[MACE-MPA-0+D3(BJ) (machine-learned potential)] rhombohedral ordered NaCl0.5Br0.5 [R-3m], +1% equibiaxial strain in (10-10): cell volume per atom = 24.1 A^3/atom
[PET-OMAD-S (machine-learned potential)] monoclinic RuPt2Te6 [C2/m]: cell volume per atom = 24.1 A^3/atom
[LDA] La2FeAlO6 [P4/mmm]: cell volume per atom = 10.5 A^3/atom
[r²SCAN] orthorhombic ordered WGe0.5Si1.5 [Aem2]: cell volume per atom = 13.8 A^3/atom